tetragonal MgSc$_{14}$Hf (P4/mmm, No. 123), neutral missing scandium atom (site 1 of 5), 32-atom cell, from the pure elements by PET-MAD-S 1.6 (machine-learned potential) -> energy of formation 1.42 eV
tetragonal ScAsSe (I4/mmm, No. 139), neutral carbon interstitial, 30-atom cell, from the pure elements by r²SCAN (remark: doubtful) -> energy of formation 4.21 eV
HgIn2S4 (I41/amd), neutral In vacancy, 28-atom cell, from the pure elements by r2SCAN-L (remark: doubtful: it includes the strain energy of another functional's geometry) -> energy of formation 5.60 eV
trigonal NaTi$_2$Cl$_6$ (P$\bar{3}$1m, No. 162), neutral missing titanium atom, 27-atom cell, from the pure elements by r²SCAN (remark: doubtful) -> energy of formation 2.77 eV
tetragonal Mg$_2$Ga$_5$ (I4/mmm, No. 139), neutral missing magnesium atom, 28-atom cell, Mg-rich by r²SCAN (remark: doubtful) -> energy of formation 0.99 eV
trigonal NbW$_2$ (P$\bar{3}$m1, No. 164), neutral missing tungsten atom (next to 3 Nb and 5 W), 36-atom cell, Nb-rich by SevenNet-l3i5 (machine-learned potential) -> energy of formation 2.83 eV
monoclinic Pb$_4$Cd$_3$SnSe$_8$ (Pm, No. 6), neutral missing cadmium atom (site 1 of 3), 32-atom cell, from the pure elements by r2SCAN+rVV10 (remark: doubtful: it includes the strain energy of another functional's geometry) -> energy of formation 1.51 eV
tetragonal NbWMo$_2$Si$_8$ (I4/mmm, No. 139), neutral missing silicon atom (next to 4 Mo, 5 Si and 1 W), 24-atom cell, from the pure elements by LDA (remark: doubtful: it includes the strain energy of another functional's geometry) -> energy of formation 3.54 eV
Hf3Zr2S6Te4 (P1), neutral S vacancy (site 4 of 6), 30-atom cell, from the pure elements by PET-OMat-S (machine-learned potential) (remark: doubtful: it includes the strain energy of another functional's geometry) -> energy of formation 3.03 eV
monoclinic Sr$_2$ZnNSb (P2$_1$/m, No. 11), neutral missing antimony atom, 30-atom cell, from the pure elements by MACE-MPA-0 (machine-learned potential) -> energy of formation 2.60 eV
trigonal Na$_2$IrF$_6$ (P$\bar{3}$1m, No. 162), neutral iridium self-interstitial, 27-atom cell, from the pure elements by SevenNet-0 (machine-learned potential) -> energy of formation 2.26 eV
hexagonal Fe$_4$ZnGaC$_2$ (P$\bar{6}$m2, No. 187), neutral missing zinc atom, 32-atom cell, from the pure elements by MACE-MPA-0 (machine-learned potential) -> energy of formation 1.52 eV
cubic CuSbF$_6$ (Fm$\bar{3}$m, No. 225), neutral copper self-interstitial, 32-atom cell, from the pure elements by PBEsol -> energy of formation 2.10 eV
monoclinic YAg$_7$Al$_5$ (C2, No. 5), neutral antisite silver on the aluminum sublattice (site 3 of 3), 26-atom cell, from the pure elements by HSE06 (remark: doubtful: it includes the strain energy of another functional's geometry) -> energy of formation 0.40 eV
orthorhombic Ba$_2$CuGeSi$_2$ (Fmmm, No. 69), neutral missing copper atom, 24-atom cell, from the pure elements by r²SCAN -> energy of formation 1.06 eV
monoclinic Zr$_2$PdGe$_2$ (C2/m, No. 12), neutral missing germanium atom (next to 1 Ge, 3 Pd and 5 Zr), 30-atom cell, from the pure elements by HSE06 (remark: doubtful: it includes the strain energy of another functional's geometry) -> energy of formation 2.09 eV
InAuNiSn (P3m1), neutral Sn vacancy (site 3 of 3), 36-atom cell, from the pure elements by r²SCAN (remark: doubtful) -> energy of formation 1.96 eV
monoclinic OsClBr$_3$ (Cc, No. 9), neutral antisite chlorine on the bromine sublattice (site 2 of 3), 30-atom cell, from the pure elements by rVV10 -> energy of formation -0.20 eV
trigonal Nb$_3$V$_2$CN$_4$ (P3m1, No. 156), neutral missing niobium atom (site 3 of 3), 40-atom cell, from the pure elements by HSE06 (remark: doubtful: it includes the strain energy of another functional's geometry) -> energy of formation 4.08 eV
rhombohedral HfZr$_2$V$_2$N$_5$ (R$\bar{3}$m, No. 166), neutral missing nitrogen atom (next to 3 Hf and 3 V), 40-atom cell, from the pure elements by r²SCAN (remark: doubtful: the cells may be in different spin or electronic states, so their differences needn't come from the stated change) -> energy of formation 1.23 eV
Sr4AuN2I (R-3m), neutral Au vacancy, 32-atom cell, from the pure elements by HSE06 (remark: doubtful: it includes the strain energy of another functional's geometry) -> energy of formation 0.63 eV
orthorhombic W$_2$Ru$_5$Co (Amm2, No. 38), neutral oxygen interstitial, 32-atom cell, from the pure elements by PBEsol -> energy of formation 0.15 eV
Zr3PtNiAuZn3 (P3), neutral Au-on-Zr antisite, 27-atom cell, from the pure elements by PET-OMAD-S (machine-learned potential) -> energy of formation 1.73 eV
monoclinic Ba$_3$Zn$_4$Ge$_2$ (C2/m, No. 12), neutral missing barium atom (site 2 of 2), 27-atom cell, from the pure elements by PBEsol -> energy of formation 2.83 eV